Formula, Case, Functional, Remark, Thermodynamic transition level ε(+2/+1) relative to the 4H-SiC valence band maximum [eV]
N on C's site with added H near the interface of nitrided SiO2 on the polar faces of 4H-SiC, "6.4 Å into the 4H-SiC from interface 1, the Si face, (0001), of 4H-SiC against nitrided SiO2", HISS, one site in one model; a metastable level in HSE06; the passivant doesn't stay bonded at the defect; its depth differs with its charge; the same calculation in HSE06 missed its lab check, 2.24